First-principles data

crystal & system & theory & remark & result \\
\hline
reaction NiCp(NO)* → Ni(NO)* + (Cp)* on Ni/Si-terminated NiSi(010) (axes b < a < c) & - & r2SCAN+rVV10//rev-vdW-DF2 & the same calculation in rev-vdW-DF2 missed its lab check; no saddle, and the path may rise further & maximum energy along the proposed reaction path, relative to the adsorbed reactant 0.97 eV; top of the proposed energy profile, with the gas-phase reactant as the zero of energy -2.35 eV \\
loss of one Cl from adsorbed Mo((CH3)3CN)2Cl2 to give adsorbed Mo((CH3)3CN)2Cl and an adsorbed Cl atom on Mo(110) carrying 24.0 B per nm² & slab cell with a surface area of 1.75 nm² & RPBE//rev-vdW-DF2 & an adsorbed state may be short-lived; the barrier may be far too high, as the path may not begin at the reactant's lowest pose; the search may have missed a lower arrangement of the layer; no saddle was found on the path & maximum energy along the proposed reaction path, relative to the adsorbed reactant 0.59 eV \\
Co(CO)4* → Co(CO)3* + CO* on Co-precovered, Si-terminated CoSi2(111) (5.4 Co/nm²) & slab cell with a surface area of 1.12 nm² & optB88-vdW//rev-vdW-DF2 & the same calculation in rev-vdW-DF2 missed its lab check on clean surfaces' barriers; an adsorbed state may be short-lived; it may split as it lands; the program warned about an electronic state; no saddle, as the path falls straight to the products & maximum energy along the proposed reaction path, relative to the adsorbed reactant 0.02 eV \\